Simulation summary

[r²SCAN on HSE06 geometries] wurtzite aluminum nitride [P63mc, hexagonal], complex of a native N interstitial and a B-for-Al substitution, charge 0, spin 1/2, about Cs symmetry, nucleus: Al with 4 N at 1.86 to 1.88 Å, 2.93 Å from the atom with the most spin: ²⁷Al quadrupolar coupling constant = 5.28 MHz, atomic spin population (Voronoi partitioning) = 0.002 electrons
[HSE06] sinoite (disilicon dinitride oxide), complex of a vacant N site and an Al-for-Si substitution, most stable geometry for each charge state (remark: the pair may not be bound; its two charges lie on unlike sites or axes; not checked against measurements): double acceptor level (1-/2-) above Ev = 4.70 eV, linear pressure coefficient of ε(-1/-2) − E_VBM = 31 meV/GPa, pressure coefficient of the energy separation from the (-1/-2) level up to the CBM = 27 meV/GPa
[HSE06] m-hafnia, complex of interstitial Li and a Sn-for-Hf substitution, total spin moment of 0 μB in the +1 charge state and 1 μB in the 0 charge state (remark: one charge is never the lowest (negative U); such values missed their lab check): lattice relaxation energy in charge state +1, starting from the relaxed structure of charge state 0 = 1.39 eV, mean number of phonons emitted (Huang–Rhys factor) on relaxing in charge state +1 from the charge 0 geometry = 27, effective vibrational quantum ħΩ at charge +1 along the generalized coordinate Q between charge states +1 and 0 = 46 meV, effective vibrational quantum ħΩ at charge 0 along the generalized coordinate Q between charge states +1 and 0 = 40 meV
[r2SCAN] interstitial H in amorphous In-W oxide (In:W = 5:1), charge -1, with H bonded to In at 1.69 Å, and 2.50 Å from the nearest O (remark: a learned potential made the glass; this method's wavenumbers just missed their lab check): ω_max of H (harmonic) = 1854 cm-1, q_Bader(H) = -0.27 e
[HSE06 on r²SCAN geometries] amorphous mixed oxide of indium, gallium and zinc in the atomic proportions 1:4:1, In atom (bonded to 6 O at 2.09 to 2.60 Å), undefected host, quenched structure no. 4 (remark: such values missed their lab check, which had only other elements; a learned potential made the glass): indium-115 quadrupolar coupling C_Q = 252 MHz
[optB88-vdW//rev-vdW-DF2] splitting of surface-bound Si3H8 into surface-bound SiH3SiHSiH3 and H on the Co/Si-terminated (100) face of CoSi already carrying 3.4 CO adsorbates per square nanometer, A = 1.17 nm² (remark: the same calculation in rev-vdW-DF2 missed its lab check on clean surfaces' barriers; it may split as it lands; the barrier may be too low, as DFT didn't follow the whole path): ETS − EIS, with the adsorbed reactant as initial state = 0.15 eV
[r²SCAN molecular dynamics] SiO2 (amorphous, 1.4 free OH/nm²), one impact of a neutral 50 eV Ar atom, incident along the normal, aimed at a point 0.1 Å from the highest Si atom, on a line that passes 1.28 Å from O at the top and 1.96 Å from H 0.1 Å above the top, slab at 0 K, depths below the host's highest atom, negative above it (remark: one trajectory, not a mean; a learned potential made the glass): E_kin,slab(t = 32.6 fs) = 31.64 eV, E_kin,slab(t = 49.2 fs) = 23.82 eV, E_kin,slab(t = 64.8 fs) = 21.66 eV, E_kin,slab(t = 79.8 fs) = 17.28 eV, E_kin,slab(t = 121.1 fs) = 13.11 eV, E_kin,slab(t = 365.2 fs) = 10.30 eV
[r2SCAN] BeTe [F-43m], cleavage on the (100) plane, cut between atomic planes 1.42 Å apart, with Be outermost on one side and Te on the other: cleavage stress σ at an opening of 1.05 Å (unrelaxed) = 22.9 GPa, cleavage stress σ at an opening of 1.4 Å (unrelaxed) = 17.9 GPa, cleavage stress σ at an opening of 1.9 Å (unrelaxed) = 8.30 GPa, cleavage stress σ at an opening of 2.6 Å (unrelaxed) = 2.67 GPa, cleavage stress σ at an opening of 3.6 Å (unrelaxed) = 0.56 GPa
[PBEsol with a finer k-mesh on r²SCAN+rVV10 geometries] zero-bias MIM junction of FE Hf0.5Zr0.5O2(001) (Pca2_1) with Mo(110) on both sides, 8 cation planes thick, ordered alloy, bcc Mo strained to fit the film, abrupt single-domain model, polarization counted from cubic fluorite, with Ta in place of the metal of the electrode's first plane at its top interface, at the top electrode (remark: the same calculation in r2SCAN+rVV10 missed its lab check; includes any change in the interface's bonding): n-type SBH difference between polarization states (away from minus toward the electrode) = 0.07 eV
[r²SCAN on HSE06 geometries] monoclinic zirconium dioxide [P21/c, monoclinic], complex of a Cl-for-O substitution and a C-for-O substitution, charge 0, spin 1/2, on the O site with 4 Zr at a mean 2.21 Å and the O site with 3 Zr at a mean 2.09 Å, about C1 symmetry, nucleus: Zr with 6 O at 2.07 to 2.36 Å and 1 C at 2.21 Å, 2.21 Å from the atom with the most spin (remark: this charge is never the stable one; the isotropic part lacks core polarization; in a test radical the isotropic part was over 25% off the all-electron value): b(⁹¹Zr) (axial hf coupling, A∥ = a + 2b) = -18.1 MHz
[TASK] near-interface Ga vacancy, Si3N4 on the polar faces of Al0.25Ga0.75N, at 5.8 Å into Al0.25Ga0.75N off interface 1, the Al0.25Ga0.75N (0001) metal-polar face bordering Si3N4, with bonds to 4 N (remark: one site in one model; the same calculation in HSE06 missed its lab check): E(0/-1) − EV, with EV of Al0.25Ga0.75N = 1.05 eV, E(-1/-2) − EV, with EV of Al0.25Ga0.75N = 1.47 eV, E(-2/-3) − EV, with EV of Al0.25Ga0.75N = 1.97 eV
[RPBE//rev-vdW-DF2] cyclo[CCCHCH(O)CH] adsorbed on Rh(100) (remark: the same calculation in rev-vdW-DF2 missed its lab check): formation energy relative to H2O(g), CH4(g) and H2(g) = 8.02 eV
[r²SCAN molecular dynamics] chlorine-terminated silicon (100) in the 2×1 reconstruction (one Cl at each end of every dimer), one impact of a neutral 25 eV F atom, incident along the surface normal, aim point 0.1 Å from the topmost Si, trajectory 0.75 Å from Cl (1.9 Å above the top) and 0.10 Å from a top Si, T = 0 K, depth measured down from the topmost host atom (negative above) (remark: one trajectory, not a mean): potential energy change ΔV at 22.5 fs along the trajectory = 0.68 eV, potential energy change ΔV at 27.7 fs along the trajectory = 0.43 eV, potential energy change ΔV at 59.8 fs along the trajectory = 5.53 eV, potential energy change ΔV at 138.5 fs along the trajectory = 13.59 eV, potential energy change ΔV at 276.7 fs along the trajectory = 9.61 eV, potential energy change ΔV at 363.2 fs along the trajectory = 8.93 eV
[HSE06] inverse spinel zinc orthostannate [P4122, tetragonal], interstitial Ti (remark: the guest may have taken a host atom's site; this charge state isn't settled): shortest Ti–O separation, defect charge +4 = 1.87 Å, shortest Ti–O separation, defect charge +3 = 1.99 Å
[rev-vdW-DF2] N2 adsorbed on Ru(0001) precovered with 1.9 (Cp) per nm², 1.59 nm² cell (remark: this method missed its lab check on clean surfaces; the clean surface's cell may differ in width): change in adsorption energy relative to the clean surface (positive = weaker binding) = -0.12 eV
[HSE06//r²SCAN+rVV10] (010) surface of α-MoO3 with 5.4 HBr per nm² adsorbed on the clean surface, cell area 1.29 nm² (remark: a rebuilt layer, which a real surface needn't reach; the slab may be too thin): Ev of the slab's upper half relative to E_vac = -8.19 eV, LUMO level of the upper half of the slab relative to vacuum = -6.14 eV
[PBEsol] lone Al adatom on biaxially stretched single-layer WSe2 (1.5% tensile strain) (remark: the same calculation in r2SCAN+rVV10 missed its lab check on metal adatoms): atomic adsorption energy with respect to the isolated atom (negative means binding) = -1.249 eV
[HSE06] bixbyite yttria, complex of a N-for-O substitution and a N-for-O substitution, charge -1, spin 1/2, about C2 symmetry, nucleus: O with 4 Y at 2.25 to 2.37 Å, 2.97 Å from the atom with the most spin, mean of 2 alike (remark: this charge is never the stable one): oxygen-17 hyperfine interaction tensor eigenvalue closest to zero = 0.04 MHz, oxygen-17 hyperfine interaction tensor eigenvalue with the middle absolute value = 0.13 MHz, ¹⁷O principal hyperfine coupling constant (largest in magnitude) = -3.84 MHz, core contribution to the ¹⁷O Fermi contact term = 0.90 MHz
[transition-state theory on HSE06-D3(BJ)//r²SCAN+rVV10] a-Si3N4 (NH2 areal density = 4.3 nm⁻², NH areal density = 4.3 nm⁻²), etch step (*N)2(*NH)Si(NH2) + HF(g) + NH3(g) → (*N)(*NH)SiF(NH2) + *NH + NH3(g) (HF breaking the Si-N back bond (to *N), with NH3 as the proton's relay), Si center with Si-N distances of 1.71, 1.71, 1.81 and 1.85 Å before reaction, 1.81 Å bond cleaved, 1.16 nm² simulation cell (remark: r2SCAN+rVV10 missed its lab check on barriers; a lower path may exist; a proton is already shared or passed in the adsorbed state; its edge-sharing tetrahedra may be unusually reactive; one patch of a glass that a learned potential made; one site of one small amorphous model; the surface is metastable, as it has a lower form): log10 of the elementary-step rate constant in s⁻¹ from the adsorbed state at T = 25 °C = -23.3, log10 of the elementary-step rate constant in s⁻¹ from the adsorbed state at T = 250 °C = -7.4, log10 of the elementary-step rate constant in s⁻¹ from the adsorbed state at T = 600 °C = 1.1
[RPBE on r²SCAN geometries] RuTi [Pm-3m, cubic], Zr-for-Ru substitution (remark: not checked against measurements; may not be converged with the cell's size): solution energy of Zr relative to bulk Zr and bulk Ru = 2.69 eV
[LAK on r²SCAN geometries] BAs (F-43m) at a substitutional Si doping level of 5.7×10²⁰ cm⁻³ (B-site dopant fraction x = 1.56%), periodic charge-neutral doping, pristine r2SCAN lattice constants, SOC not included (remark: not checked against measurements): ΔE of the lowest split CBM level (doped minus undoped) = -0.077 eV, Bloch spectral weight of the lowest-lying level of the split CB edge = 90 %, E(2nd-lowest split CBM level, doped) − E_CBM(undoped) = -0.028 eV, spectral weight of the second-lowest CBM-derived level = 9 %
[RPBE on r²SCAN geometries] In_Mo substitutional defect in amorphous MoN, sample mean, one value per site (remark: not checked against measurements; a learned potential made the glass; only 2 sites gave a value; sites were chosen for an easy hop of the host's atom): defect-pair binding energy with a neighbouring V_Mo (positive: attractive, negative: repulsive) = 1.09 eV
[HSE06] zinc-blende SiGe [F-43m], Au on Si's site, an ordered alloy, in its lowest form at each charge (remark: the spin is unsure; not checked against measurements): formation enthalpy change ΔHf of the defect (q = -1, EF = E_VBM) at -1.5% hydrostatic volumetric strain = 40 meV, formation enthalpy change ΔHf of the defect (q = -1, EF = E_VBM) at +1.5% hydrostatic volumetric strain = -41 meV, E_f(ε) − E_f(0) for charge state q = -1 with EF at the VBM, biaxial strain ε = -2% in the (001) plane, most favorable orientation = -208 meV, E_f(ε) − E_f(0) for charge state q = -1 with EF at the VBM, biaxial strain ε = +2% in the (001) plane, most favorable orientation = -539 meV, change in defect formation energy at -1% strain under uniaxial stress along [110] for charge state -1, most favorable orientation, Fermi level at the VBM = -108 meV, change in defect formation energy at +1% strain under uniaxial stress along [110] for charge state -1, most favorable orientation, Fermi level at the VBM = -130 meV
[RPBE//rev-vdW-DF2] dissociation of Mo(PF3)6* into Mo(PF3)5* and PF3* on the Mo(110) surface precovered with PF3 at 1.7 nm⁻², A = 1.75 nm² (remark: a lower path, on which other bonds change too, may exist; only an estimate, as no saddle converged; the clean surface's value is doubtful): change in transition-state energy from the clean surface, with both energies relative to the gas = 0.24 eV